Computed values

Si2Ge3C (space group No. 44), shear strain of +1.5% between the [010] and [100] directions | DFT-HSE06 (remark: doubtful) | computed lowest direct bandgap: 0.638 eV
CaGe4O9 (space group No. 5) | DFT-HSE06 | computed lowest direct bandgap: 5.187 eV
HfPt2S2Se4 (space group No. 156) | vdW-DF2 | computed lowest direct bandgap: 0.959 eV
magnesium metasilicate (space group No. 72) | optB88-vdW | computed lowest direct bandgap: 4.755 eV [lab value: MgSiO3 (enstatite, Pbca): band gap = 8.8 eV (300 K, normal-incidence specular reflectance)]
InGa4As4Sb (space group No. 44) | DFT-HSE06 | computed lowest direct bandgap: 0.698 eV
Ba2Mg2P2O (space group No. 139) | DFT-HSE06 | computed lowest direct bandgap: 1.118 eV
ScAg3As2O8 (space group No. 12), uniaxial [010] strain of +3%, laterally clamped | r2SCAN+D3(BJ)-ATM+SOC | computed lowest direct bandgap: 1.637 eV
BaPdO3 (space group No. 148), at the lattice parameters of CaPdO3 | DFT (LDA) | computed lowest direct bandgap: 0.636 eV
hydrogen bromide phase III (space group No. 36), at 1 GPa | evGW0@r2SCAN | computed lowest direct bandgap: 8.054 eV
ZrTiSi2O8 (space group Immm) | DFT-HSE06 | computed lowest direct bandgap: 2.891 eV
TeAsF (space group P3m1) | DD-r2SCANH | computed lowest direct bandgap: 2.141 eV
Sc2Y3AlN6 (space group No. 65) | SCAN | computed lowest direct bandgap: 0.843 eV
InGaAlP3 (space group No. 9) | PBE0 | computed lowest direct bandgap: 3.215 eV
BaMg2As2 (space group No. 70), at the lattice parameters of BaMg2P2 | mBJ | computed lowest direct bandgap: 1.457 eV
LaYNb2O8 (space group No. 82) | DD-RSH-CAM | computed lowest direct bandgap: 7.063 eV
IrInS (space group No. 31) | DFT-HSE06 | computed lowest direct bandgap: 1.305 eV
K2GaInO4 (space group No. 10) | DD-RSH-CAM+SOC | computed lowest direct bandgap: 5.800 eV
Hf2Pt2TlSb (space group No. 122), at the lattice parameters of Hf2Pt2AlSb | mTASK | computed lowest direct bandgap: 1.188 eV
lithium niobite (LiNbO2) | HISS | computed lowest direct bandgap: 2.749 eV
tungsten tetrachloride oxide (space group No. 79) | r2SCAN+rVV10 | computed lowest direct bandgap: 2.252 eV
Cd2HgZn3Se6 (space group No. 156) | ωB97X | computed lowest direct bandgap: 5.408 eV
Li2BaSrSb2 (space group No. 164), at the lattice parameters of Li2BaCaSb2 | HSEsol+SOC | computed lowest direct bandgap: 1.051 eV
Ca4AsSbO (space group No. 107), (100) in-plane biaxial strain of +1.6% | DFT-HSE06 | computed lowest direct bandgap: 1.954 eV | strain energy: 4.269 meV per atom | ⟨σ_∥⟩ (tension positive): 1.697 GPa
HfTi2SiC4 (space group No. 156) | DFT-HSE06 | computed lowest direct bandgap: 1.596 eV